Calculated properties

W(110) + (2×1)-O(3-fold hollow) at θ = 1/2, tetrakis(dimethylamido)hafnium adsorbed on a full inhibitor layer of (dimethylamino)trimethylsilane (bound by SiMe3(NMe2) → SiC3H9* + C2H6N*; 1.2 per nm²), 1.70 nm² of surface per supercell / transition-state theory on optB88-vdW//r2SCAN+rVV10 (remark: not checked against measurements; with estimated vibrations) / Arrhenius parameter E$_{a}$ of molecular desorption at 250 °C: 0.97 eV / log10 of the rate constant for non-dissociative desorption in s⁻¹ at 150 °C: 7.5 / log10 of the rate constant for non-dissociative desorption in s⁻¹ at 250 °C: 9.8 / log10 of the rate constant for non-dissociative desorption in s⁻¹ at 350 °C: 11.2
amorphous Si3N4 with 4.3 NH2 and 4.3 NH per nm², carrying the product of N-H* + Ru(acac)2(CO)2 → N-Ru(acac)(CO)2* + Hacac, H2 adsorbed, 2.33 nm² of surface per supercell / transition-state theory on HSE06-D3(BJ)//r2SCAN+rVV10 (remark: not checked against measurements; one patch of a glass that a learned potential made; the precursor's own reaction is doubtful; the slab has a lower form) / Arrhenius parameter E$_{a}$ of molecular desorption at 250 °C: 0.34 eV / log10 of the rate constant for non-dissociative desorption in s⁻¹ at 150 °C: 11.3 / log10 of the rate constant for non-dissociative desorption in s⁻¹ at 250 °C: 12.1 / log10 of the rate constant for non-dissociative desorption in s⁻¹ at 350 °C: 12.6 / log10 of the rate constant for non-dissociative desorption in s⁻¹ at 450 °C: 13.0